Computed values

bare m-HfO₂(001) surface, ordered monolayer of the phosphonic acid C8H19O3P (R-PO(OH)2 → RPO3H* + H*, R = octyl, H* on a surface anion), 2.53 molecules/nm², 2 per cell by rev-vdW-DF2 (remark: protons moved, so the layer isn't quite the equation's product; includes a rearrangement of the surface) => number of gauche torsions along the tails, N_g 0 per cell, mean number of adsorbate–substrate bonds 4 per molecule, mean d(O_mol–Hf_surf) 2.25 angstrom